DFT results

DFT (r2SCAN) predicts that zinc(II) oxide (ZnO) (P63/mmc) (remark: doubtful: it includes the strain energy of another functional's geometry) has an energy relative to zinc blende of 283.1 meV atom⁻¹.